Simulation summary

HISS predicts that the neutral V_O defect (site 4 of 4) in orthorhombic LaYSc2O6 [Pmn21, orthorhombic] (simulation box of 40 atoms) has a computed widest gap near the Fermi level of 4.116 eV and a computed gap between filled and empty levels of 2.502 eV.

HSE06+D3(BJ) predicts that a neutral Cu interstitial in LaHCl2 [R3m] (28-atom cell) has a computed widest gap near the Fermi level of 3.319 eV, a computed gap between filled and empty levels of 0.665 eV, a net spin moment of the cell of 1 μB and a largest spin moment on one atom of 0.060 μB.

hybrid DFT (HSE06) predicts that the C_N defect (site 2 of 8) in rhombohedral ScInN2 [R3m, rhombohedral] (sublattice concentration 1/24) (remark: doubtful: the k-mesh, or the interpolation on it, may be too coarse) has a computed widest gap near the Fermi level of 1.423 eV.

hybrid DFT (HSE06) predicts that the Fe_Ge defect (site 2 of 2) in monoclinic SnGe3O8 [C2/m, monoclinic] (sublattice concentration 1/9) has a computed widest gap near the Fermi level of 1.944 eV, a computed gap between filled and empty levels of 1.944 eV, a net spin moment of the cell of 4 μB and a largest spin moment on one atom of 3.416 μB.

DD-RSH-CAM predicts that orthorhombic Cu2CdSiS4 [Pmn21, orthorhombic] has a computed widest gap near the Fermi level of 2.957 eV and a computed gap between filled and empty levels of 2.957 eV. As measured, it has a band gap of 2.45 eV (wurtz-stannite, 300 K, indirect).

hybrid DFT (HSE06) predicts that monoclinic Al3As2Sb [Pm, monoclinic] has a computed widest gap near the Fermi level of 1.557 eV and a computed gap between filled and empty levels of 1.557 eV.

DD-r²SCANH gives tetragonal Cs2InCl5 [I4mm, tetragonal] a computed widest gap near the Fermi level of 6.988 eV and a computed gap between filled and empty levels of 6.988 eV.

SOGGA11 predicts that the Cr_Ge defect in stannite-type copper zinc germanium sulfide (sublattice concentration 1/5) has a computed widest gap near the Fermi level of 0.404 eV and a computed gap between filled and empty levels of 0.404 eV. In the lab, undoped Cu2ZnGeS4 (stannite, I-42m) shows a band gap of 2.25 eV (300 K, direct).

DFT (LDA) gives the neutral V_S defect (site 2 of 5) in monoclinic MgZn5S5Se [Pm, monoclinic] (simulation box of 24 atoms) a computed widest gap near the Fermi level of 1.450 eV and a computed gap between filled and empty levels of 1.450 eV.

CAM-B3LYP predicts that the neutral Vac_P defect in triclinic MgMnVP2O8F2 [P-1, triclinic] (simulation box of 30 atoms) (remark: doubtful) has a computed widest gap near the Fermi level of 4.169 eV, a computed gap between filled and empty levels of 4.169 eV and a net spin moment of the cell of 7 μB.

vdW-DF2 gives Zn substituting for Ti in beta-Al2TiO5 [Cmcm] (1 in 6) (remark: doubtful: the moment doesn't fit the electron count, so bands are partly filled on this k-mesh) a computed widest gap near the Fermi level of 2.646 eV and a computed gap between filled and empty levels of 0.000 eV.

PBE0 predicts that rhombohedral ScZn3InO6 [R3m, rhombohedral] has a computed widest gap near the Fermi level of 3.761 eV and a computed gap between filled and empty levels of 3.761 eV.